Calculated properties

When monoclinic Ti7Sn4 (10-1) (space group Pm) (slab: large) is calculated with BEEF-vdW, on RPBE's structures, the adsorption energy of Cl by BEEF-vdW is -2.76 eV, the adsorption energy of OH by BEEF-vdW is -2.35 eV and the adsorption energy of Cl less that of OH by BEEF-vdW is -0.41 eV.